Computed values

a collision-limit estimate on ωB97M(2)//PBE0-D3(BJ) run on gas-phase reaction Ir(MeCp)(C4H6) → Ir(MeCp) + butadiene, C4H6: butadiene (remark: not checked against measurements) finished: log10 of an upper bound on the high-pressure rate constant in s⁻¹ (200 °C) = -33.2, log10 of an upper bound on the high-pressure rate constant in s⁻¹ (300 °C) = -23.7, log10 of an upper bound on the high-pressure rate constant in s⁻¹ (400 °C) = -17.0
a collision-limit estimate on ωB97M-V//PBE0-D3(BJ) run on gas-phase reaction GaF2Cl → GaF2 + Cl (remark: not checked against measurements) finished: log10 of an upper bound on the high-pressure rate constant in s⁻¹ (200 °C) = -27.3, log10 of an upper bound on the high-pressure rate constant in s⁻¹ (300 °C) = -19.6, log10 of an upper bound on the high-pressure rate constant in s⁻¹ (400 °C) = -14.3
a collision-limit estimate on r²SCAN-D4//PBE0-D3(BJ) run on gas-phase reaction Pd(guan)2 → Pd(guan) + guan, guan: N,N'-diisopropyl-2-dimethylamidoguanidinato (remark: not checked against measurements) finished: log10 of an upper bound on the high-pressure rate constant in s⁻¹ (200 °C) = -14.8, log10 of an upper bound on the high-pressure rate constant in s⁻¹ (300 °C) = -8.3, log10 of an upper bound on the high-pressure rate constant in s⁻¹ (400 °C) = -3.7
a collision-limit estimate on ωB97M-V//PBE0-D3(BJ) run on the gas-phase reaction LiMe → Li + Me (remark: not checked against measurements) finished: log10 of an upper bound on the high-pressure rate constant in s⁻¹ (200 °C) = -7.4, log10 of an upper bound on the high-pressure rate constant in s⁻¹ (300 °C) = -3.4, log10 of an upper bound on the high-pressure rate constant in s⁻¹ (400 °C) = -0.5
a collision-limit estimate on CCSD(T)//PBE0-D3(BJ) run on gas-phase reaction AsMe2Cl → AsMe2 + Cl (remark: not checked against measurements) finished: log10 of an upper bound on the high-pressure rate constant in s⁻¹ (200 °C) = -19.5, log10 of an upper bound on the high-pressure rate constant in s⁻¹ (300 °C) = -13.3, log10 of an upper bound on the high-pressure rate constant in s⁻¹ (400 °C) = -8.8
a collision-limit estimate on CCSD(T)//PBE0-D3(BJ) run on gas-phase reaction TeMeI → TeMe + I (remark: not checked against measurements; spin-orbit coupling is treated only roughly) finished: log10 of an upper bound on the high-pressure rate constant in s⁻¹ (200 °C) = -2.4, log10 of an upper bound on the high-pressure rate constant in s⁻¹ (300 °C) = 0.7, log10 of an upper bound on the high-pressure rate constant in s⁻¹ (400 °C) = 2.9
a collision-limit estimate on r²SCAN-D4//PBE0-D3(BJ) run on gas-phase reaction ReCp(CO)2(py) → ReCp(CO)(py) + CO, py: pyridine (remark: not checked against measurements; a ground state's spin is unsure) finished: log10 of an upper bound on the high-pressure rate constant in s⁻¹ (200 °C) = -14.7, log10 of an upper bound on the high-pressure rate constant in s⁻¹ (300 °C) = -9.0, log10 of an upper bound on the high-pressure rate constant in s⁻¹ (400 °C) = -4.9
a collision-limit estimate on CCSD(T)//PBE0-D3(BJ) run on gas-phase reaction ZnMe(CH2SiMe3) → ZnMe + CH2SiMe3 (remark: not checked against measurements) finished: log10 of an upper bound on the high-pressure rate constant in s⁻¹ (200 °C) = -17.3, log10 of an upper bound on the high-pressure rate constant in s⁻¹ (300 °C) = -10.9, log10 of an upper bound on the high-pressure rate constant in s⁻¹ (400 °C) = -6.5
a collision-limit estimate on CCSD(T)//PBE0-D3(BJ) run on the gas-phase reaction BiH2(OEt) → BiH2 + OEt (remark: not checked against measurements) finished: log10 of an upper bound on the high-pressure rate constant in s⁻¹ (200 °C) = -7.1, log10 of an upper bound on the high-pressure rate constant in s⁻¹ (300 °C) = -2.6, log10 of an upper bound on the high-pressure rate constant in s⁻¹ (400 °C) = 0.6
a collision-limit estimate on PBE0-D3(BJ) run on gas-phase reaction GeHBr3 → GeBr3 + H (remark: not checked against measurements) finished: log10 of an upper bound on the high-pressure rate constant in s⁻¹ (200 °C) = -15.9, log10 of an upper bound on the high-pressure rate constant in s⁻¹ (300 °C) = -10.2, log10 of an upper bound on the high-pressure rate constant in s⁻¹ (400 °C) = -6.2
a collision-limit estimate on PBE0-D3(BJ) run on gas-phase reaction YCp2(SiMe3) → YCp2 + SiMe3 (remark: not checked against measurements) finished: log10 of an upper bound on the high-pressure rate constant in s⁻¹ (200 °C) = -7.6, log10 of an upper bound on the high-pressure rate constant in s⁻¹ (300 °C) = -3.0, log10 of an upper bound on the high-pressure rate constant in s⁻¹ (400 °C) = 0.3
a collision-limit estimate on r²SCAN-D4//PBE0-D3(BJ) run on gas-phase reaction Cu(mmp)2 → Cu(mmp) + mmp, mmp: 1-methoxy-2-methyl-2-propoxo (remark: not checked against measurements) finished: log10 of an upper bound on the high-pressure rate constant in s⁻¹ (200 °C) = -16.2, log10 of an upper bound on the high-pressure rate constant in s⁻¹ (300 °C) = -9.6, log10 of an upper bound on the high-pressure rate constant in s⁻¹ (400 °C) = -5.0
a collision-limit estimate on PBE0-D3(BJ) run on the gas-phase reaction SiCl3(dmae) → SiCl3 + dmae, dmae: 2-dimethylaminoethoxo (remark: not checked against measurements) finished: log10 of an upper bound on the high-pressure rate constant in s⁻¹ (200 °C) = -29.6, log10 of an upper bound on the high-pressure rate constant in s⁻¹ (300 °C) = -20.8, log10 of an upper bound on the high-pressure rate constant in s⁻¹ (400 °C) = -14.6
a collision-limit estimate on r²SCAN-D4//PBE0-D3(BJ) run on the gas-phase reaction [Be(NH2)2]2 → 2 Be(NH2)2 (remark: not checked against measurements) finished: log10 of an upper bound on the high-pressure rate constant in s⁻¹ (200 °C) = -4.2, log10 of an upper bound on the high-pressure rate constant in s⁻¹ (300 °C) = -0.2, log10 of an upper bound on the high-pressure rate constant in s⁻¹ (400 °C) = 2.6
a collision-limit estimate on ωB97M(2)//PBE0-D3(BJ) run on gas-phase reaction Zn(hmds)2 → Zn(hmds) + hmds, hmds: bis(trimethylsilyl)amido (remark: not checked against measurements) finished: log10 of an upper bound on the high-pressure rate constant in s⁻¹ (200 °C) = -24.1, log10 of an upper bound on the high-pressure rate constant in s⁻¹ (300 °C) = -16.1, log10 of an upper bound on the high-pressure rate constant in s⁻¹ (400 °C) = -10.6
a collision-limit estimate on r²SCAN-D4//PBE0-D3(BJ) run on gas-phase reaction MoBr4 → MoBr3 + Br (remark: not checked against measurements) finished: log10 of an upper bound on the high-pressure rate constant in s⁻¹ (200 °C) = -16.0, log10 of an upper bound on the high-pressure rate constant in s⁻¹ (300 °C) = -10.2, log10 of an upper bound on the high-pressure rate constant in s⁻¹ (400 °C) = -6.1